Calculated properties

Compound & Symmetry & Method & Mean distance from the Cd site to its 6 nearest neighbours [Å] \\
\hline
Cd6SSe5 & P2/m & PBE & 2.856 \\
Cd4SeTe3 & C2/m & r²SCAN & 3.002 \\